r2SCAN+rVV10 run on MgGeO2(OH)2 [P21] finished: cell volume per atom = 7.8 Å^3/atom
DFT (r2SCAN) run on cubic CaF2 [Fm-3m] finished: magnetic moment per atom = 0.00 Bohr magnetons per atom
DFT (r2SCAN) run on monoclinic BaSbTe3 [P21/c] finished: magnetic moment per atom = 0.00 Bohr magnetons per atom
hybrid DFT (HSE06) run on KMnAs [P4/nmm] finished: computed minimum direct band gap = 1.87 eV
DFT (r2SCAN) run on tetragonal VPd5S(001) surface [P4/mmm] finished: vacuum work function = 5.39 eV
r2SCAN+rVV10 run on Si2Te [Cmcm] finished: cell volume per atom = 25.9 Å^3/atom
DFT (r2SCAN) run on MnHf2TaN5 [P-1] finished: maximum magnetic moment on an individual atom = 3.77 μB, E(lowest non-FM order) − E(FM) = -154 meV per magnetic atom
DFT (r2SCAN) run on orthorhombic Al6B [Cmcm] finished: mass density = 2.80 g cm⁻³, energy above the convex hull of competing phases = 97 meV atom⁻¹, cohesive energy E_c = 3.88 eV/atom, density of states at the Fermi level = 0.34 per eV per atom
DFT (r2SCAN) run on rhombohedral ScTiMn4(12-32) surface [R3m] finished: specific surface energy = 1.84 J/m²
r2SCAN+rVV10 run on orthorhombic La2Te3 [Pnma] finished: formation energy = -1.89 eV/atom [experiment: La2Te3 (I-43d): formation enthalpy -784.9 kJ/mol]
hybrid DFT (HSE06) run on GeS2 [Ibam] finished: computed minimum direct band gap = 3.26 eV
DFT (r2SCAN) run on L12 Ni3Sn [Pm-3m] finished: formation energy = -0.13 eV/atom [experiment: Ni3Sn (LT, P63/mmc): formation enthalpy -99.6 kJ/mol (298 K, nominal composition Ni0.74Sn0.26, tin solution calorimetry)]
DFT (r2SCAN) run on triclinic Li2SrCr2Se5 [P-1] (remark: the magnetic order is undecided) finished: maximum magnetic moment on an individual atom = 2.95 μB, spontaneous magnetization = 0.32 T, E(lowest non-FM order) − E(FM) = 0.0 meV per magnetic atom
r2SCAN+rVV10 run on β-AgBiSe2(10-14) surface finished: ionization energy = 4.57 eV
r2SCAN+rVV10 run on orthorhombic Cr2IrSe5 [Pnma] (remark: the magnetic order is undecided) finished: maximum magnetic moment on an individual atom = 2.97 μB, spontaneous magnetization = 0.00 T, magnitude of the spin polarization at the Fermi level = 0.00 %, E(lowest non-FM order) − E(FM) = -2 meV per magnetic atom
r2SCAN+rVV10 run on Li2Mg4BiSbTe2 [Cm] finished: formation energy = -0.75 eV/atom